Simulation summary

Ba1 Cu1 Se3 Sn1, (001) slab, film thickness ~9 Å, plane indexed on the ordered lattice, Te replacing the outermost Se atoms | DFT (LDA) | computed bandgap 0.00 eV
Mo8 Nb1 Ta2 (C2/m) | HSE12s | computed bandgap 0.00 eV
Hf1 S3 Se3 Zr2 (R3), two-dimensional (2D) nanosheet, 3 ML | rVV10 | computed bandgap 0.66 eV
MgYPt2Si2 (P-3m1), (11-20) surface, 10.5 Å film | v2-sregTM | computed bandgap 0.00 eV
Al1 In3 N3 P1 (Cm) | LAK | computed bandgap 0.88 eV
Hf1 Pt4 S4 Se6 (Cm), two-dimensional (2D) nanosheet, layer count 1 | r2SCAN+D3(BJ) | computed bandgap 0.79 eV
H1 N1 Sr1 (I4mm) | DFT-PBEsol | computed bandgap 1.73 eV
RaO (P63/mmc), (11-20) surface, 11.6 Å film | r2SCAN+SOC | computed bandgap 1.35 eV